Q: What does evGW0@r2SCAN give for KRbN$_6$ (I422)?
A: The calculated minimum direct band gap is 7.544 eV.